Relaxed structures from a DFT study of Ni on Ga's site at the Ga core of the 30° Shockley partial in GaP (F-43m)

They can include metastable forms and reference structures, such as a clean host or a free molecule. Learned potentials proposed many of the starting structures, and made any amorphous part.

The defect in the dipole's cell (Ga287NiP288, net moment 1 μB), relaxed in r2SCAN:
576
Lattice="20.6184 -18.908 0.9328 19.5518 18.908 -0.8187 0 0 15.4207" pbc="T T T"
P 12.015 9.047 -0.341
Ga 27.623 9.823 -0.278
P 16.534 5.898 -0.171
Ga 25.442 6.671 -0.188
P 18.739 9.036 -0.158
P 25.412 9.028 -0.2
Ga 14.259 9.828 -0.226
Ga 20.967 9.816 -0.151
P 14.284 12.193 -0.207
P 21.072 2.742 -0.055
Ga 16.599 3.542 -0.104
Ga 23.29 3.529 -0.076
P 23.224 5.888 -0.137
Ga 18.766 6.677 -0.139
P 20.968 12.176 -0.124
Ga 16.526 12.975 -0.135
Ga 23.189 12.958 -0.15
P 16.588 15.336 -0.059
P 23.211 15.318 -0.081
Ga 18.83 16.134 -0.031
P 12.472 -0.442 0.141
P 18.97 -0.399 0.072
P 25.76 -0.381 0.093
Ga 14.628 0.397 0.057
Ga 21.186 0.384 0.061
Ga 28.018 0.433 0.059
Ga 12.494 -2.809 0.276
Ga 25.851 -2.738 0.256
P 28.171 -6.664 0.397
Ga 10.316 -6.061 0.447
P 30.428 -3.427 0.416
Ga 30.405 -5.816 0.493
P 10.347 -3.746 0.453
P 8.071 -6.742 0.566
Ga 5.863 -2.792 0.682
Ga 32.704 -2.665 0.782
P 5.906 -0.414 0.818
Ga 3.757 0.424 0.919
P 39.642 -0.406 1.046
P 32.851 -0.313 1.077
Ga 37.438 0.397 1.095
P 4.059 2.772 1.147
Ga 6.329 3.542 1.215
P 6.385 5.905 1.317
Ga 33.149 3.597 1.42
P 33.202 5.949 1.465
Ga 8.639 6.663 1.501
P 9.214 -0.603 1.612
P 10.986 2.697 1.625
Ga 28.764 6.722 1.607
P 28.745 9.069 1.628
Ga 10.894 9.862 1.561
P 31.004 2.721 1.667
Ga 13.214 3.532 1.736
P 13.162 5.893 1.661
P 26.561 5.902 1.732
Ga 15.401 6.68 1.741
P 15.385 9.043 1.716
Ga 24.301 9.81 1.736
P 17.725 2.748 1.847
Ga 26.612 3.541 1.794
P 19.884 5.889 1.798
Ga 22.109 6.671 1.79
P 22.079 9.03 1.773
Ga 17.621 9.823 1.767
P 17.635 12.185 1.795
P 24.295 12.168 1.761
Ga 19.867 12.97 1.814
P 24.404 2.746 1.856
Ga 19.949 3.531 1.859
P 19.917 15.331 1.889
Ga 22.144 16.13 1.875
P 15.652 -0.399 2.037
P 22.327 -0.403 1.988
Ga 11.305 0.373 1.994
Ga 17.863 0.393 1.999
Ga 24.54 0.388 1.96
P 18.019 -16.141 2.1
Ga 20.239 -15.342 2.075
P 20.237 -3.543 2.113
Ga 15.779 -2.758 2.135
Ga 22.462 -2.76 2.12
P 29.068 -0.291 2.13
Ni 31.067 0.537 2.13
P 20.3 -12.98 2.156
Ga 15.865 -12.185 2.21
Ga 22.531 -12.193 2.17
P 15.869 -9.827 2.239
P 22.555 -9.829 2.201
Ga 18.089 -9.044 2.199
Ga 24.791 -9.044 2.248
P 18.068 -6.685 2.186
P 24.789 -6.678 2.227
Ga 20.292 -5.901 2.174
P 13.573 -3.562 2.221
P 27.005 -3.507 2.22
Ga 13.613 -5.922 2.26
Ga 27.028 -5.878 2.299
Ga 9.19 -2.892 2.304
Ga 29.25 -2.66 2.296
P 29.279 -9.864 2.395
Ga 11.419 -9.077 2.364
P 11.405 -6.727 2.394
P 31.53 -6.666 2.447
Ga 6.958 -5.965 2.507
Ga 33.779 -5.9 2.637
P 6.975 -3.612 2.556
Ga 7.214 0.39 2.625
P 33.828 -3.535 2.701
Ga 36.09 -2.765 2.803
P 2.731 -0.409 2.853
Ga 0.532 0.403 2.903
P 36.286 -0.402 2.986
Ga 34.079 0.405 2.99
P 7.5 2.709 3.13
P 34.267 2.771 3.295
Ga 32.094 6.716 3.409
Ga 9.78 3.445 3.478
Ga 29.874 3.669 3.494
P 9.775 5.835 3.46
P 29.86 5.999 3.528
P 12.014 9.045 3.515
Ga 12.014 6.665 3.564
Ga 14.256 9.834 3.629
Ga 27.635 9.828 3.574
P 14.273 12.204 3.646
P 14.351 2.742 3.707
P 27.704 2.767 3.726
P 16.528 5.891 3.685
P 23.229 5.891 3.717
Ga 18.762 6.673 3.718
Ga 25.446 6.682 3.662
P 18.741 9.034 3.697
P 25.417 9.039 3.654
Ga 20.97 9.818 3.704
P 20.98 12.181 3.73
Ga 16.517 12.978 3.721
Ga 23.205 12.968 3.705
P 21.074 2.744 3.798
Ga 16.59 3.53 3.755
Ga 23.288 3.531 3.776
P 16.569 15.34 3.798
P 23.257 15.333 3.771
Ga 18.809 16.133 3.826
P 19.005 -0.402 3.919
P 25.563 -0.414 3.944
Ga 14.476 0.392 3.935
Ga 21.212 0.387 3.906
Ga 27.73 0.39 3.903
P 21.334 -16.138 3.998
Ga 16.918 -15.342 4.044
Ga 23.571 -15.341 4.014
Ga 19.116 -2.759 4.032
P 12.232 -0.418 4.039
P 16.966 -12.98 4.121
P 23.641 -12.98 4.101
Ga 19.186 -12.192 4.091
P 19.2 -9.831 4.123
Ga 21.428 -9.048 4.125
P 21.411 -6.689 4.111
Ga 16.953 -5.907 4.115
Ga 23.642 -5.91 4.139
P 23.587 -3.552 4.072
P 16.902 -3.549 4.059
Ga 12.441 -2.773 4.136
Ga 25.817 -2.761 4.109
Ga 25.883 -12.201 4.168
P 25.915 -9.834 4.189
Ga 14.757 -9.054 4.177
P 14.738 -6.699 4.172
P 12.545 -9.848 4.26
Ga 28.158 -9.049 4.297
P 28.168 -6.671 4.252
Ga 10.261 -5.905 4.31
Ga 30.41 -5.853 4.347
P 10.223 -3.512 4.323
P 30.434 -3.472 4.268
P 8.063 -6.725 4.422
Ga 5.936 -2.793 4.531
Ga 32.707 -2.737 4.627
P 6.187 -0.424 4.628
Ga 3.939 0.395 4.741
Ga 30.853 0.626 4.691
P 32.947 -0.383 4.921
P 39.557 -0.405 4.908
Ga 37.348 0.403 4.956
P 4.091 2.758 4.992
Ga 6.347 3.531 5.055
Ga 33.177 3.598 5.236
P 6.394 5.897 5.161
P 33.199 5.948 5.317
Ga 8.643 6.662 5.349
P 30.963 2.865 5.389
Ga 10.895 9.858 5.419
P 10.945 2.673 5.506
P 13.151 5.877 5.521
Ga 28.757 6.722 5.483
P 28.744 9.069 5.49
Ga 13.196 3.508 5.602
Ga 26.592 3.555 5.636
P 26.551 5.912 5.59
Ga 15.394 6.671 5.596
Ga 22.111 6.669 5.644
P 15.382 9.037 5.567
P 22.079 9.027 5.629
Ga 17.62 9.819 5.62
Ga 24.3 9.806 5.593
P 17.636 12.182 5.643
P 24.29 12.162 5.622
P 17.73 2.747 5.7
P 24.39 2.747 5.716
Ga 19.953 3.53 5.715
P 19.887 5.888 5.652
Ga 19.869 12.969 5.663
P 19.922 15.332 5.731
Ga 22.15 16.135 5.713
P 15.673 -0.405 5.835
P 28.999 -0.362 5.785
Ga 17.878 0.392 5.822
Ga 20.223 -15.343 5.935
P 22.287 -0.408 5.868
Ga 24.483 0.389 5.858
P 17.997 -16.141 5.961
P 20.291 -12.982 6.012
Ga 22.521 -12.192 6.027
P 18.064 -6.687 6.047
Ga 20.287 -5.906 6.033
P 13.576 -3.568 6.043
P 20.229 -3.547 5.975
Ga 15.781 -2.763 5.975
Ga 22.452 -2.765 5.981
Ga 11.179 0.364 6.045
Ga 15.863 -12.185 6.063
P 15.866 -9.828 6.098
P 22.548 -9.83 6.057
Ga 18.086 -9.046 6.056
Ga 24.786 -9.049 6.105
P 24.781 -6.686 6.082
Ga 13.617 -5.927 6.1
P 26.986 -3.528 6.07
Ga 29.225 -2.702 6.113
P 29.28 -9.866 6.248
Ga 11.419 -9.083 6.187
P 11.407 -6.733 6.186
Ga 27.02 -5.893 6.154
P 31.53 -6.672 6.31
Ga 6.953 -5.976 6.375
Ga 9.159 -2.89 6.373
Ga 33.776 -5.897 6.501
P 6.952 -3.628 6.45
P 33.814 -3.527 6.581
P 2.756 -0.401 6.637
Ga 36.076 -2.759 6.665
Ga 0.548 0.403 6.7
Ga 7.085 0.407 6.679
P 36.202 -0.39 6.865
Ga 33.974 0.439 6.961
P 7.463 2.737 7.007
P 9.159 -0.598 7.059
P 34.216 2.792 7.163
Ga 9.757 3.465 7.347
P 9.766 5.847 7.319
Ga 32.088 6.721 7.267
Ga 29.882 3.571 7.382
P 29.875 5.934 7.379
Ga 12.01 6.667 7.42
P 12.015 9.044 7.371
Ga 27.625 9.821 7.432
P 16.535 5.898 7.539
Ga 25.44 6.674 7.527
P 25.411 9.03 7.513
Ga 14.259 9.83 7.481
P 14.282 12.198 7.497
P 14.376 2.743 7.561
P 27.696 2.773 7.563
Ga 16.601 3.541 7.608
Ga 23.285 3.53 7.64
P 23.223 5.888 7.577
Ga 18.767 6.675 7.573
P 18.74 9.035 7.552
Ga 20.968 9.815 7.56
P 20.968 12.175 7.586
Ga 16.525 12.976 7.57
Ga 23.19 12.957 7.561
P 16.585 15.338 7.641
P 23.212 15.318 7.628
Ga 27.856 0.426 7.689
P 21.069 2.742 7.66
Ga 18.827 16.136 7.673
P 21.341 -16.14 7.842
P 18.963 -0.401 7.788
P 25.652 -0.398 7.765
Ga 14.631 0.397 7.77
Ga 21.176 0.384 7.78
Ga 16.892 -15.346 7.903
Ga 23.579 -15.345 7.857
P 23.643 -12.984 7.947
Ga 19.179 -12.196 7.948
P 16.884 -3.544 7.917
P 23.593 -3.546 7.926
Ga 19.102 -2.758 7.89
P 12.475 -0.442 7.853
P 16.955 -12.983 7.978
Ga 25.888 -12.211 8.016
P 19.199 -9.834 7.979
P 25.915 -9.842 8.042
Ga 14.747 -9.052 8.034
Ga 21.427 -9.049 7.982
P 14.723 -6.692 8.03
P 21.414 -6.689 7.966
Ga 16.942 -5.905 7.973
Ga 23.645 -5.907 7.994
Ga 12.495 -2.809 7.987
Ga 25.823 -2.752 7.961
P 12.526 -9.83 8.115
P 28.166 -6.675 8.108
P 30.42 -3.455 8.117
Ga 28.158 -9.053 8.151
Ga 10.317 -6.063 8.157
Ga 30.405 -5.841 8.2
P 10.348 -3.747 8.164
P 8.072 -6.744 8.277
Ga 5.864 -2.794 8.392
Ga 32.69 -2.7 8.515
P 5.907 -0.415 8.525
Ga 3.758 0.423 8.624
P 39.617 -0.402 8.737
Ga 37.403 0.399 8.778
P 32.847 -0.35 8.888
P 4.06 2.771 8.856
Ga 6.329 3.542 8.925
P 6.385 5.904 9.028
Ga 33.158 3.604 9.135
P 33.199 5.953 9.177
Ga 8.639 6.662 9.212
P 9.214 -0.604 9.323
P 10.987 2.697 9.336
P 30.95 2.878 9.321
Ga 28.764 6.716 9.322
P 28.747 9.064 9.339
Ga 10.894 9.86 9.274
Ga 13.215 3.531 9.448
P 13.162 5.893 9.373
P 26.562 5.899 9.445
P 15.384 9.044 9.423
Ga 26.616 3.539 9.516
P 19.887 5.889 9.511
Ga 15.401 6.681 9.45
Ga 22.112 6.67 9.505
P 22.081 9.029 9.486
Ga 17.621 9.824 9.475
Ga 24.302 9.81 9.451
P 17.634 12.186 9.501
P 24.295 12.168 9.473
Ga 19.866 12.971 9.522
P 28.881 -0.394 9.645
P 17.728 2.748 9.562
P 24.408 2.744 9.572
Ga 19.953 3.53 9.577
P 19.916 15.333 9.594
Ga 22.143 16.13 9.582
P 22.326 -0.405 9.708
Ga 11.305 0.373 9.705
Ga 17.868 0.393 9.718
Ga 24.538 0.386 9.688
P 18.002 -16.142 9.805
Ga 20.228 -15.346 9.781
P 20.234 -3.544 9.826
Ga 15.78 -2.759 9.847
Ga 22.459 -2.762 9.835
P 15.655 -0.399 9.752
P 20.293 -12.984 9.864
Ga 15.862 -12.183 9.921
Ga 22.525 -12.199 9.88
P 15.867 -9.827 9.949
P 22.548 -9.836 9.911
Ga 18.087 -9.045 9.909
P 18.067 -6.686 9.897
P 24.777 -6.692 9.937
Ga 20.29 -5.903 9.886
P 13.574 -3.562 9.932
P 26.972 -3.539 9.926
Ga 24.784 -9.054 9.958
Ga 13.613 -5.923 9.971
Ga 27.013 -5.9 10.009
Ga 9.19 -2.893 10.015
Ga 29.204 -2.715 9.973
Ga 30.941 0.622 9.962
P 29.279 -9.865 10.107
Ga 11.421 -9.08 10.076
P 11.406 -6.729 10.105
P 31.532 -6.667 10.16
Ga 6.96 -5.968 10.22
P 6.975 -3.614 10.267
Ga 7.212 0.389 10.335
Ga 33.785 -5.909 10.351
P 33.838 -3.547 10.42
Ga 36.103 -2.775 10.513
P 2.728 -0.407 10.553
Ga 0.528 0.405 10.596
P 36.338 -0.416 10.701
Ga 34.146 0.368 10.779
P 7.5 2.709 10.841
P 34.251 2.755 11.012
Ga 32.101 6.719 11.13
Ga 9.779 3.445 11.188
P 9.774 5.836 11.172
P 12.014 9.047 11.228
Ga 29.895 3.688 11.274
P 29.865 6.011 11.253
Ga 12.012 6.667 11.275
Ga 14.257 9.83 11.34
Ga 27.639 9.819 11.29
P 14.351 2.742 11.418
P 27.736 2.755 11.434
P 16.528 5.892 11.395
P 23.236 5.888 11.432
Ga 18.761 6.675 11.428
Ga 25.454 6.676 11.382
P 18.739 9.036 11.407
P 25.42 9.035 11.368
Ga 20.969 9.82 11.414
P 14.277 12.197 11.359
P 20.978 12.183 11.44
Ga 16.52 12.972 11.431
Ga 23.203 12.97 11.415
P 21.084 2.744 11.514
Ga 16.589 3.531 11.466
Ga 23.302 3.527 11.498
P 16.577 15.333 11.509
P 23.254 15.335 11.481
Ga 18.815 16.131 11.535
P 19.018 -0.399 11.639
Ga 14.475 0.392 11.647
Ga 21.231 0.388 11.634
Ga 27.819 0.375 11.605
P 21.331 -16.137 11.702
Ga 23.57 -15.341 11.721
Ga 19.12 -2.757 11.746
P 25.622 -0.405 11.654
Ga 16.904 -15.346 11.754
P 16.963 -12.982 11.831
P 23.64 -12.98 11.81
Ga 19.184 -12.194 11.801
P 19.2 -9.831 11.834
Ga 21.428 -9.048 11.836
P 21.412 -6.687 11.822
Ga 16.956 -5.905 11.827
P 16.905 -3.547 11.771
P 23.592 -3.548 11.784
Ga 12.441 -2.773 11.847
Ga 25.824 -2.757 11.825
P 12.231 -0.419 11.75
Ga 25.883 -12.199 11.878
P 25.916 -9.832 11.899
Ga 14.76 -9.051 11.89
P 14.74 -6.696 11.883
Ga 23.644 -5.907 11.85
P 12.549 -9.846 11.973
Ga 28.16 -9.044 12.007
P 28.173 -6.666 11.961
Ga 10.261 -5.906 12.021
P 10.222 -3.514 12.033
P 30.442 -3.441 11.966
P 8.065 -6.731 12.134
Ga 30.414 -5.829 12.052
Ga 5.934 -2.792 12.241
P 6.183 -0.424 12.336
Ga 32.74 -2.731 12.356
Ga 3.934 0.397 12.448
Ga 31.033 0.617 12.451
P 39.592 -0.408 12.614
P 33.093 -0.413 12.732
Ga 37.398 0.403 12.669
P 4.088 2.76 12.701
Ga 6.346 3.532 12.765
P 6.395 5.899 12.871
Ga 33.198 3.604 12.975
P 33.213 5.954 13.035
P 31.004 2.862 13.15
Ga 8.643 6.665 13.06
Ga 10.893 9.87 13.129
P 10.944 2.673 13.216
P 13.15 5.877 13.232
Ga 28.77 6.71 13.218
P 28.749 9.061 13.21
Ga 13.194 3.508 13.312
P 26.565 5.897 13.305
Ga 15.393 6.671 13.306
P 15.382 9.036 13.278
P 22.078 9.028 13.338
Ga 17.619 9.819 13.331
Ga 24.3 9.806 13.303
P 24.289 12.163 13.332
P 17.731 2.749 13.41
P 24.42 2.744 13.434
Ga 19.954 3.531 13.425
Ga 26.632 3.535 13.359
P 19.887 5.89 13.362
Ga 22.111 6.67 13.354
P 17.637 12.181 13.356
Ga 19.868 12.97 13.374
P 19.922 15.332 13.444
Ga 22.149 16.135 13.425
P 15.674 -0.404 13.545
P 29.103 -0.33 13.507
Ga 17.879 0.393 13.532
Ga 20.226 -15.339 13.641
P 22.342 -0.4 13.589
Ga 24.562 0.387 13.589
P 18.002 -16.137 13.667
P 20.294 -12.978 13.721
Ga 22.524 -12.188 13.736
Ga 20.294 -5.899 13.745
P 20.239 -3.54 13.688
Ga 15.781 -2.762 13.685
Ga 22.465 -2.758 13.696
Ga 15.872 -12.178 13.777
P 15.872 -9.822 13.809
P 22.552 -9.826 13.767
Ga 18.092 -9.041 13.768
Ga 24.79 -9.043 13.815
P 18.07 -6.682 13.758
P 24.789 -6.678 13.792
Ga 13.617 -5.926 13.811
P 13.577 -3.567 13.753
P 27.005 -3.514 13.779
Ga 29.247 -2.672 13.826
Ga 11.176 0.364 13.755
Ga 11.421 -9.082 13.9
P 11.408 -6.733 13.897
Ga 27.028 -5.88 13.862
P 29.281 -9.862 13.959
P 31.528 -6.656 14.021
Ga 6.952 -5.976 14.084
Ga 9.158 -2.889 14.082
Ga 33.782 -5.906 14.216
P 6.95 -3.628 14.16
P 33.833 -3.546 14.298
Ga 36.093 -2.765 14.379
P 2.763 -0.401 14.351
Ga 0.558 0.405 14.418
Ga 7.081 0.408 14.389
P 36.313 -0.405 14.588
Ga 34.12 0.419 14.695
P 7.461 2.737 14.717
P 9.155 -0.597 14.769
P 34.254 2.787 14.885
P 9.766 5.848 15.029
Ga 32.095 6.726 14.982
Ga 9.756 3.465 15.057
P 29.896 5.913 15.115
Ga 12.009 6.669 15.13
Ga 29.954 3.537 15.162
P 14.374 2.743 15.27
P 27.744 2.772 15.295
P 21.342 -16.137 15.551
Ga 16.911 -15.338 15.618
Ga 23.58 -15.342 15.566
P 16.887 -3.542 15.627
P 23.614 -3.534 15.638
Ga 19.105 -2.756 15.599
P 16.969 -12.976 15.69
P 23.646 -12.981 15.657
Ga 19.189 -12.189 15.66
Ga 25.889 -12.207 15.727
P 19.207 -9.827 15.69
Ga 14.75 -9.049 15.745
Ga 21.434 -9.042 15.693
P 14.725 -6.69 15.74
P 21.424 -6.68 15.677
Ga 16.944 -5.902 15.683
Ga 23.657 -5.895 15.705
P 12.529 -9.826 15.827
P 25.919 -9.836 15.752
Ga 28.16 -9.044 15.862
